First-principles data

| crystal | case | functional | highest occupied orbital energy (0.6 Å apart) [eV] | highest occupied orbital energy (0.7 Å apart) [eV] | highest occupied orbital energy (0.8 Å apart) [eV] | highest occupied orbital energy (0.9 Å apart) [eV] | highest occupied orbital energy (1 Å apart) [eV] | highest occupied orbital energy (1.1 Å apart) [eV] |
|---|---|---|---|---|---|---|---|---|
| an isolated pair of neutral Be and Si atoms | lowest electronic state found | scalar-relativistic r2SCAN | -6.61 | -6.65 | -6.56 | -6.35 | -6.06 | -5.75 |